{"compound": "Si(100)-(2×1):H with one H per dimer atom", "system": "etch step (*Si)2(*SiH)SiH + H(g) → (*Si)2SiH2 + *SiH• (H• breaking the Si-Si dimer bond; biaxially strained by -2%), in-plane cell area of 1.14 nm²", "method": "HSE06-D3(BJ)//r2SCAN+rVV10", "remark": "its k-points omit Γ, so the gap may be too wide", "calculated energy gap Eg of the thin slab with its surface states prior to the reaction [eV]": 2.11, "position of the slab's highest filled level prior to reaction, with the vacuum level set to zero [eV]": -5.29, "E_LUMO − E_vac of the slab before reaction [eV]": -3.18, "calculated bandgap of the thin slab with surface states in the adsorbed-product configuration [eV]": 1.67}
{"compound": "NH2NH* dissociation to NHNH* + H* on F/Ru(0001) with 9.8 F atoms/nm²", "system": "A = 1.02 nm²", "method": "rev-vdW-DF2", "N-H separation at the saddle point for the dissociating bond [Å]": 1.58, "TS imaginary mode frequency with a frozen slab (absolute value) [cm^-1]": 1167, "Q_ads^TS (Bader, net) [e]": -0.05, "ZPE(TS) − ZPE(reactant state) [eV]": -0.26}